Simulation summary

Crystal, Symmetry, Case, Functional, Result
Pd2 S3, Pmmn, -, r2SCAN, r2SCAN band gap without spin-orbit coupling 0.25 eV
Au1 Ba1 Sn1 Te3, P21/m, -, r²SCAN+rVV10, first-neighbor distance r(Au–Te) 2.70 Å; first-neighbor distance r(Sn–Te) 3.00 Å; first-neighbor distance r(Ba–Au) 3.39 Å
Nb2 Pd1 Ti5, I4/mmm, -, r2SCAN, mean net atomic charge of Ti from Bader analysis 0.75 e; mean net atomic charge of Nb from Bader analysis -0.89 e; mean net atomic charge of Pd from Bader analysis -1.99 e
Si4 Ta1 W1, C2/m, -, r2SCAN, interband ε_2 at 3 eV 18; interband ε_2 at 5 eV 23
Rb2Mn2C12O12·2H2O, P21/c, -, r²SCAN+rVV10, stiffness matrix element C46 -1.5 GPa
Al1 Mg14 Sn1, Amm2, 119Sn Mössbauer spectrum, r2SCAN, Sn Mössbauer isomer shift with respect to CaSnO3 or SnO2 2.26 mm/s; Mössbauer quadrupole splitting of tin -0.25 mm/s; tin electric field gradient (V_zz) 2.66 ×10²¹ V/m²; Sn-site field-gradient asymmetry parameter 0.93
CuIrF6, C2/c, -, r²SCAN+U, copper 3d occupation number per atom 9.1; occupied Cu 3d band center relative to the valence band maximum -4.11 eV; iridium 5d occupation number per atom 6.4; occupied Ir 5d band center relative to the valence band maximum -3.24 eV; fluorine 2p occupation number per atom 5.6; occupied F 2p band center relative to the valence band maximum -4.72 eV
Ba7 Ca2 Mn3 O20 V2, R-3m, -, r²SCAN+U, m_e* (DOS) 9.0 mₑ; N_C (300 K) 6.8e+20 per cm³; splitting between the lowest CB and the next like-spin CB 0.00 eV; hole effective mass m_h* 2.9 mₑ; density of states effective mass of holes 2.7 mₑ; N_v at 300 K 1.1e+20 per cm³
Cl6 Cs1 U1, R-3m, -, r²SCAN+U, magnetization M 0.00 Bohr magnetons per atom
Bi2CrO6, Aea2, -, r2SCAN, mean net atomic charge of Bi from Bader analysis 2.04 e; mean net atomic charge of Cr from Bader analysis 2.20 e; mean net atomic charge of O from Bader analysis -1.05 e
C4H6BF4LiO2, P212121, -, r²SCAN+rVV10 shifted to the HSE06 gap, "refractive index at 589 nm for light polarized along a 1.45; n (E ∥ b, λ = 589 nm) 1.52; refractive index along the c axis at 589 nm 1.43"
Ba8 Bi4 O3, I4/mmm, -, r²SCAN+rVV10, first-neighbor distance r(Ba–O) 2.43 Å; first-neighbor distance r(Ba–Bi) 3.54 Å
Ac(SeO4)Cl, C2/m, -, r2SCAN, absolute value of eQV_zz/h at the chlorine nucleus 5.52 MHz; frequency of the uppermost Cl NQR line 2.78 MHz
Al3 Cu4 Mg2, Cmce, -, r2SCAN, first-neighbor distance r(Cu–Al) 2.44 Å; first-neighbor distance r(Mg–Cu) 2.73 Å
Ir1 O4 Ta1, I41md, -, r2SCAN, shear modulus 87.5 GPa; E 236 GPa; ν 0.35; mass per unit volume 10.7 g cm⁻³; B 265 GPa; universal elastic anisotropy (A_U) 3.1
S6 Sb2 U1, C2/m, -, r²SCAN+rVV10, mean atomic volume 26.1 Å³ per atom
Br8 Cs1 Sc1 Zn2, R-3, -, r²SCAN+rVV10, cesium electric field gradient (V_zz) 5.13 ×10²¹ V/m²; Cs-site field-gradient asymmetry parameter 0.00; absolute value of eQV_zz/h at the cesium nucleus 0.426 MHz; frequency of the uppermost Cs NQR line 0.091 MHz; zinc electric field gradient (V_zz) -3.99 ×10²¹ V/m²; Zn-site field-gradient asymmetry parameter 0.00
Li5Hf2F13, C2/m, -, HSE06, calculated E_g^dir 9.32 eV; calculated electronic band gap E_g with SOC included 9.30 eV; calculated lowest direct energy gap with spin–orbit effects 9.30 eV
As2 Ca1 Cs2 Yb1, P-4m2, -, r²SCAN+rVV10, density of electronic states at ε_F 0.22 per eV per atom
C11H11CdNO5, P-1, -, r²SCAN+rVV10, first-neighbor distance r(H–C) 1.08 Å; first-neighbor distance r(C–O) 1.25 Å; first-neighbor distance r(N–C) 1.33 Å; C–C nearest-neighbor distance 1.39 Å; first-neighbor distance r(Cd–O) 2.29 Å
Cu1 F6 Li2 Pd1, P1, -, HSE06, calculated E_g^dir 3.98 eV
Ag1 Au2 In1, I4/mmm, -, r2SCAN, density of states at the Fermi energy including spin-orbit interaction 0.27 per eV per atom
Pd1 Te2 Y3, C2/m, -, r²SCAN+rVV10, first-neighbor distance r(Y–Pd) 2.84 Å; first-neighbor distance r(Y–Te) 3.03 Å
Sc6Ni5Ru, Cmmm, -, r2SCAN, first-neighbor distance r(Sc–Ni) 2.72 Å; first-neighbor distance r(Sc–Ru) 2.74 Å
Ca2AlGeP, P21/m, -, r2SCAN, average atomic basin volume of calcium from Bader analysis 14.9 Å³; average atomic basin volume of aluminum from Bader analysis 8.9 Å³; average atomic basin volume of germanium from Bader analysis 40.6 Å³; average atomic basin volume of phosphorus from Bader analysis 39.5 Å³
Nb4 O12 Sr3, Im-3, -, r2SCAN, niobium 4d occupation number per atom 2.7; band center ε_4d − E_F of occupied Nb states -6.03 eV; oxygen 2p occupation number per atom 5.0; band center ε_2p − E_F of occupied O states -5.43 eV
Ba2PdPt3As4, P-4m2, -, r2SCAN, density of states at the Fermi energy including spin-orbit interaction 0.58 per eV per atom
Co3 Pt1 Sc4, R-3m, -, r2SCAN, scandium 3d occupation number per atom 1.9; band center ε_3d − E_F of occupied Sc states -1.97 eV; cobalt 3d occupation number per atom 7.9; band center ε_3d − E_F of occupied Co states -1.78 eV; platinum 5d occupation number per atom 8.9; band center ε_5d − E_F of occupied Pt states -3.98 eV
V4 W1 Zr1, F-43m, -, r2SCAN, saturation magnetisation μ_0M_s 0.059 T; spin polarization at the Fermi level -20 %
BaAg2SnSe4, I222, -, r²SCAN+rVV10, electron effective mass m_e* along the a direction 0.19 mₑ; m_e*[010] 0.29 mₑ; electron m* (∥ c) 0.46 mₑ
W6Fe6C, Fd-3m, -, r2SCAN, total spin magnetic moment with spin-orbit coupling 13.99 μB per formula unit
TiNi5, Cmmm, -, r2SCAN, saturation magnetisation μ_0M_s 0.23 T; spin polarization at the Fermi level -56 %